Computed values

When CHCC adsorbed on Mo(110) is calculated with r2SCAN+rVV10//rev-vdW-DF2 (remark: the same calculation in rev-vdW-DF2 missed its lab check), the formation energy (reference species: CH4(g), H2(g)) is 2.91 eV.
When the Σ3 (110)/(114)[1-10] asymmetric tilt grain boundary in CsCl-type IrAl is calculated with r2SCAN, the largest interstitial void radius, measured to the nearest nucleus is 2.13 Å.